Computed values

According to r²SCAN+SOC, Sc3Ir6Al2Ga19 [P1, No. 1] (long dopant–dopant distance) (remark: doubtful: it includes the strain energy of another functional's geometry) has a defect pairing energy (negative when pairing is favourable) of -0.293 eV.
According to BEEF-vdW, the (100) surface plane of Nb2CuSi2 [Immm, No. 71] (t_film = 12.8 Å) has a density of states N(E) averaged over approximately EF ± 0.2 eV of 0.504 states/eV per atom.
According to r²SCAN, a substitutional Ta impurity at the Hf site in YAgHfS4 [Imma, No. 74] (12.5% Ta substitution) has a cell length a of 7.518 Å, a b of 7.907 Å, a cell parameter along the c axis of 10.98 Å, a ⟨d⟩ from the doped site to its 6 NNs of 2.507 Å and a ΔV/V (per-atom volumes) of -0.536 %.
At the GGA-PBEsol level, Ta4Nb3WIr2 [Amm2, No. 38] (remark: doubtful: it relaxed to a cell whose proportions differ from the given one's by over 8%) shows a compression modulus of 246 GPa.
According to DFT-LDA, Hf8Si [I4/mmm, No. 139] (remark: doubtful: it includes the strain energy of another functional's geometry) has a formation enthalpy of -0.11 eV per atom.
At the HSE level, NaLuSO [Fdd2] (remark: doubtful: the cell's symmetry or starting geometry may have kept it from a lower structure) shows a calculated energy band gap of 3.79 eV.
According to r²SCAN, a neutral Cr vacancy (next to 8 Cr) in WCr3 [P4/mmm] (32-atom cell, W-rich) (remark: doubtful) has a defect formation energy of 3.50 eV.
At the r²SCAN+rVV10+SOC level, the (100) surface of BaAg3Sn [I4mm] (7.4 Å film) (remark: doubtful: it includes the strain energy of another functional's geometry) shows a γ_surf of 0.89 J/m².
At the MS0 level, a neutral missing Si atom in GeSi4C4Sn [I-4, No. 82] (pure-element reservoirs, 40-atom supercell) (remark: doubtful: it includes the strain energy of another functional's geometry) shows a defect formation energy of 3.93 eV.
According to GGA-PBEsol, C substituting for N (site 1 of 3) in HfTi5N5 [P-1] (1 in 15) has a density of states N(E) averaged over approximately EF ± 0.4 eV of 0.450 states/eV per atom.
At the GGA-PBEsol level, the (010) surface plane of PtAu5 [Cmmm, No. 65] (t_film = 11.9 Å) shows a γ_surf of 1.26 J/m².
According to HSE, a neutral missing In atom (9-fold site) in Au5In3 [Cmcm, No. 63] (32-atom supercell, Au-rich conditions) (remark: doubtful: it includes the strain energy of another functional's geometry) has a defect formation energy of 0.87 eV.